DFT results

compound	symmetry	method	in-plane electron effective mass m*ab [m_e]	electron mass parallel to the c-axis [m_e]
(NH4)2CuCl4·2H2O	P4_2/mnm	r2SCAN+rVV10	22	32